| Formula | Case | Theory | Remark | Cluster binding energy per atom vs. separated adatoms on the surface (positive = bound) [eV] | ΔE for detaching one adatom to infinite separation on the surface [eV] | Fragmentation energy into adsorbed clusters of 2 and 2 atoms [eV] |
|---|---|---|---|---|---|---|
| iridium cluster (n = 4) on a monolayer MoSe2 support | lowest-energy geometry found, no chemical reaction with the support | GGA-PBEsol | the same calculation in r2SCAN+rVV10 missed its lab check; rests on an intact structure that is metastable against reacting with the surface | 1.37 | 2.34 | 4.29 |